Computed values

When ordered Mg₁.₅Zn₀.₅CuSi [#156] is calculated with HISS+SOC, the computed E_g is 0.00 eV.